Compound; System; Theory; Remark; ΔGPC relative to isolated reactants (T = 25 °C) [kJ/mol]
Si-H oxidation step for SiGe in aqueous PAA (peracetic acid) modeled with the Si(GeH3)2(OH)-H cluster; stepwise oxidation mechanism, 3 additional explicit waters, etchant concentration 1 mol/L; ωB97M-V/SMD//B3LYP-D4; this method missed its lab check; -424.9
the aqueous cleavage of the Ti-O bond of Ti(OH)2F-OTi(OH)3 (a cluster model of TiO2) by HCl; 3 further explicit waters, etchant at 1 mol/L, its parts already together, a path on which the metal first binds the new group; LC-ωPBE-D3(BJ)/SMD//B3LYP-D4; "this method missed its lab check; includes the metal's uptake of water; the metal may hold too few waters; forms with a further bridge, which can be much lower, were left out"; 0.4
the aqueous cleavage of the Si-O bond of SiF3-OH by acid hydrolysis with H3O⁺; 3 further explicit waters, etchant at 1 mol/L, associative path; r²SCAN-D4/SMD//B3LYP-D4; "this method missed its lab check; probably too high, as the hydronium must stay beside the bond"; 27.9
aqueous-phase scission of the silicon–germanium bond in SiH(GeH3)F-GeH3 (a molecular model for SiGe) by the F⁻ ion; 3 extra explicit H2O, [etchant] = 1 M, associative pathway; ωB97M-V/C-PCM//B3LYP-D4; this method missed its lab check; -89.4
Si–O bond-breaking step in the wet etching of SiO2 (modeled by the Si(OH)2F-OSi(OH)3 cluster) by aqueous HF with acetic acid; 3 extra explicit H2O, [preassociated etchant] = 1 M, associative mechanism; ωB97M-V/C-PCM//B3LYP-D4; this method missed its lab check; 6.1
Si-N bond breaking by H2O (aqueous, Si3N4 cluster model Si(NH2)2F-NH2); 3 additional explicit water molecules, pure water, associative mechanism; DLPNO-CCSD(T)/CBS//B3LYP-D4 plus ωB97M-V/SMD solvation; this method missed its lab check; -68.1
the aqueous cleavage of the Si-Ge bond of SiF3-GeH3 (a cluster model of SiGe) by HF; 3 further explicit waters, etchant at 1 mol/L, associative path; ωB97M-V/SMD//B3LYP-D4; this method missed its lab check; -84.4
NH4⁺-assisted Ga–O cleavage by aqueous HF2⁻ in the Ga(OH)2(H2O)-OGa(OH)2(H2O) model of Ga2O3; reactants plus 3 explicit H2O, preformed etchant complex conc. 1 M, incoming group attaches to the metal first; ωB97M-V/C-PCM//B3LYP-D4; "this method missed its lab check; includes the metal's uptake of water; the metal may hold too few waters; forms with a further bridge, which can be much lower, were left out"; -33.0
aqueous oxidation of the Si-Si bond of Si(GeH3)(SiH3)(OH)-SiH3 (a cluster model of SiGe) by peracetic acid; stepwise oxidation mechanism, 3 additional explicit waters, etchant concentration 1 mol/L; ωB97M-V/SMD//B3LYP-D4; this method missed its lab check; -504.5
the aqueous cleavage of the Si-O bond of Si(OH)3-OTi(OH)3 (a cluster model of a silicate of Ti) by H3PO4; 3 further explicit waters, etchant at 1 mol/L, associative path; ωB97M-V/C-PCM//B3LYP-D4; "this method missed its lab check; includes the metal's uptake of water; the metal may hold too few waters; forms with a further bridge, which can be much lower, were left out"; 20.9
Si–O bond-breaking step in the wet etching of SiO2 (modeled by the Si(OH)2F-OSiH3 cluster) by aqueous HF with acetic acid; 3 extra explicit H2O, [preassociated etchant] = 1 M, associative mechanism; LC-ωPBE-D3(BJ)/SMD//B3LYP-D4; this method missed its lab check; 20.9
the aqueous cleavage of the Hf-O bond of Hf(OH)3-OSi(OH)3 (a cluster model of a silicate of Hf) by F⁻; 3 further explicit waters, etchant at 1 mol/L, a path on which the metal first binds the new group; ωB97M-V/C-PCM//B3LYP-D4; "this method missed its lab check; includes the metal's uptake of water; the metal may hold too few waters; forms with a further bridge, which can be much lower, were left out"; -83.2
Ge–O hydrolysis of SiGe oxide by liquid water (cluster model: Ge(OH)2F-OSiH3); 3 additional explicit water molecules, pure water, associative mechanism; LC-ωPBE-D3(BJ)/SMD//B3LYP-D4; this method missed its lab check; 17.0
Si-O bond breaking by HF(aq) plus H3O⁺(aq) in SiO2 modeled as a SiF3-OSiF3 cluster; 3 extra explicit H2O, [preassociated etchant] = 1 M, associative mechanism; r²SCAN-D4/SMD//B3LYP-D4; this method missed its lab check; 30.9
the aqueous cleavage of the Si-N bond of Si(NHSiH3)2(NH2)-NHSiH3 (a cluster model of silicon nitride) by F⁻; 3 further explicit waters, etchant at 1 mol/L, associative path; ωB97M-V/C-PCM//B3LYP-D4; this method missed its lab check; 3.5
Ta-O bond breaking by HF(aq) plus H3O⁺(aq) in Ta2O5 modeled as a TaO(OH)2-OTaO(OH)2 cluster; reactants plus 3 explicit H2O, preformed etchant complex conc. 1 M, incoming group attaches to the metal first; LC-ωPBE-D3(BJ)/SMD//B3LYP-D4; "this method missed its lab check; includes the metal's uptake of water; the metal may hold too few waters; forms with a further bridge, which can be much lower, were left out"; -96.6
Si-N cleavage reaction in silicon nitride wet etching by aqueous OH⁻ (model cluster Si(NH2)2F-NHSiH3); 2 extra explicit H2O, [etchant] = 1 M, associative pathway; r²SCAN-D4/SMD//B3LYP-D4; this method missed its lab check; -38.2
Si nitride Si-N bond cleavage by F⁻ (Si(NHSiH3)(NH2)2-NH2 cluster, water as solvent); 3 extra explicit H2O, [etchant] = 1 M, associative pathway; ωB97M-V/SMD//B3LYP-D4; this method missed its lab check; -6.4
the aqueous cleavage of the Ge-Si bond of Ge(SiH3)(OH)2-SiH3 (a cluster model of SiGe) by F⁻ with NH4⁺; 3 further explicit waters, etchant at 1 mol/L, its parts already together, associative path; PBE0-D3(BJ)/SMD//B3LYP-D4; this method missed its lab check; 18.8
aqueous-phase scission of the germanium–silicon bond in Ge(SiH3)(OH)2-SiH3 (a molecular model for SiGe) by the F⁻ ion; 2 extra explicit H2O, [etchant] = 1 M, associative pathway; ωB97M-V/SMD//B3LYP-D4; this method missed its lab check; -19.9
Si–Si bond breaking by HF attack on SiH2(OH)-SiH(SiH3)2 in water (cluster model for Si); 3 extra explicit H2O, [etchant] = 1 M, associative pathway; PBE0-D3(BJ)/SMD//B3LYP-D4; this method missed its lab check; -67.1
the aqueous cleavage of the Si-O bond of Si(OSiH3)F2-OSiH3 (a cluster model of SiO2) by water (helped by H2PO4⁻); 3 further explicit waters, etchant at 1 mol/L, associative path; r²SCAN-D4/SMD//B3LYP-D4; this method missed its lab check; 17.7
hydrolytic Si–O cleavage facilitated by aqueous F⁻ in a Si(OSiH3)2F-OSiH3 cluster representing SiO2; 3 extra explicit H2O, [etchant] = 1 M, associative pathway; PBE0-D3(BJ)/SMD//B3LYP-D4; this method missed its lab check; 23.9
the aqueous cleavage of the Si-Ge bond of Si(GeH3)(OH)2-GeH3 (a cluster model of SiGe) by NH2O⁻; 3 further explicit waters, etchant at 1 mol/L, associative path; LC-ωPBE-D3(BJ)/SMD//B3LYP-D4; this method missed its lab check; -90.9
Si-N cleavage reaction in silicon nitride wet etching by aqueous OH⁻ (model cluster Si(OH)3-NHSiF3); 3 extra explicit H2O, [etchant] = 1 M, associative pathway; LC-ωPBE-D3(BJ)/SMD//B3LYP-D4; this method missed its lab check; -30.5
bond-breaking attack of HF with H3O⁺ on the Si–Si bond of the Si model cluster Si(SiH3)2(OH)-SiH3 in water; 3 extra explicit H2O, [preassociated etchant] = 1 M, associative mechanism; PBE0-D3(BJ)/SMD//B3LYP-D4; "this method missed its lab check; a structure keeps a stray imaginary mode"; -63.6
aqueous-phase oxidation of GaCl2(H2O)-AsH2 (a model cluster for GaAs) with Br2 at the Ga-As bond; stepwise oxidation mechanism, 3 additional explicit waters, etchant concentration 1 mol/L; LC-ωPBE-D3(BJ)/SMD//B3LYP-D4; "this method missed its lab check; includes the metal's uptake of water; the metal may hold too few waters"; -207.7
breaking of the Al–O bond in the [Al(OH)3-OSi(OH)3]⁻ cluster model of aluminum silicate by aqueous HF2⁻; 3 additional explicit waters, etchant concentration 1 mol/L, via initial coordination of the entering group to the metal; ωB97M-V/SMD//B3LYP-D4; "this method missed its lab check; continuum solvation is poor at so high a charge; includes the metal's uptake of water; the metal may hold too few waters; forms with a further bridge, which can be much lower, were left out"; -1.8
aqueous cleavage of the Si-O bond of Si(OH)2F-OSi(OH)3 (a cluster model of SiO2) by water (helped by acetic acid); 3 extra explicit H2O, [etchant] = 1 M, associative pathway; r²SCAN-D4/SMD//B3LYP-D4; this method missed its lab check; 12.1
aqueous cleavage of the Si-Si bond of SiH-Si across the dimer of a nine-atom cage cut from Si(100) and capped with H (a cluster model of silicon) by F⁻; 3 extra explicit H2O, [etchant] = 1 M, associative pathway; LC-ωPBE-D3(BJ)/SMD//B3LYP-D4; this method missed its lab check; -7.6
aqueous cleavage of the B-N bond of B(NH2)(OH)-NHB(NH2)2 (a cluster model of boron nitride) by OH⁻; 3 extra explicit H2O, [etchant] = 1 M, associative pathway; r²SCAN-D4/SMD//B3LYP-D4; this method missed its lab check; -17.4
aqueous cleavage of the Hf-O bond of Hf(OH)3-OAl(OH)2(H2O) (a cluster model of doped or mixed HfO2) by HF2⁻; 3 additional explicit waters, etchant concentration 1 mol/L, via initial coordination of the entering group to the metal; PBE0-D3(BJ)/SMD//B3LYP-D4; "this method missed its lab check; includes the metal's uptake of water; the metal may hold too few waters; forms with a further bridge, which can be much lower, were left out"; -113.5